transition-state theory with Eckart tunneling on r²SCAN-D4//ωB97X-D3(BJ) predicts that the gas-phase formation of CrO₂(NH₂NH)Cl and HCl from CrO₂Cl₂ and N₂H₄ by protonolysis (remark: the same calculation in ωB97M-V missed its lab check on rates) has a log₁₀[k∞(100 °C)/(cm³ molec⁻¹ s⁻¹)] of -16.6, a log₁₀[k∞(200 °C)/(cm³ molec⁻¹ s⁻¹)] of -16.3, a log₁₀[k∞(300 °C)/(cm³ molec⁻¹ s⁻¹)] of -16.0 and a log₁₀[k∞(400 °C)/(cm³ molec⁻¹ s⁻¹)] of -15.8. transition-state theory with Eckart tunneling on PW6B95-D3(BJ)//ωB97X-D3(BJ) gives the gas-phase abstraction W((CH3)3CN)2(N(CH3)2)2 + CH3 → W((CH3)3CN)2(CH3NCH2)(N(CH3)2) + CH4 (remark: not checked against measurements) a log₁₀[k∞(100 °C)/(cm³ molec⁻¹ s⁻¹)] of -16.1, a log₁₀[k∞(200 °C)/(cm³ molec⁻¹ s⁻¹)] of -15.7, a log₁₀[k∞(300 °C)/(cm³ molec⁻¹ s⁻¹)] of -15.3 and a log₁₀[k∞(400 °C)/(cm³ molec⁻¹ s⁻¹)] of -15.0. transition-state theory with Eckart tunneling on PBE0-D3(BJ)//ωB97X-D3(BJ) predicts that the gas-phase protolysis Si(CH3)3(N(CH3)2) + CH3SH → Si(CH3)2(N(CH3)2)(SCH3) + CH4 (remark: the same calculation in ωB97M-V missed its lab check on rates) has a log₁₀[k∞(100 °C)/(cm³ molec⁻¹ s⁻¹)] of -41.6, a log₁₀[k∞(200 °C)/(cm³ molec⁻¹ s⁻¹)] of -36.1, a log₁₀[k∞(300 °C)/(cm³ molec⁻¹ s⁻¹)] of -32.5 and a log₁₀[k∞(400 °C)/(cm³ molec⁻¹ s⁻¹)] of -29.9. transition-state theory with Eckart tunneling on PW6B95-D3(BJ)//ωB97X-D3(BJ) gives the gas-phase formation of GaI₃ and HF from GaFI₂ and HI by protonolysis (remark: the same calculation in ωB97M-V missed its lab check on rates; overstated, as the saddle lies below the reactants) a log₁₀[k∞(100 °C)/(cm³ molec⁻¹ s⁻¹)] of -12.5, a log₁₀[k∞(200 °C)/(cm³ molec⁻¹ s⁻¹)] of -12.7, a log₁₀[k∞(300 °C)/(cm³ molec⁻¹ s⁻¹)] of -12.9 and a log₁₀[k∞(400 °C)/(cm³ molec⁻¹ s⁻¹)] of -12.9.